| compound | space group | functional | lowest Γ-point phonon frequency excluding acoustic modes (imaginary reported as negative) [cm⁻¹] |
|---|---|---|---|
| BaNi | P6_3/mmc, hexagonal | HSE06 | 52.38 |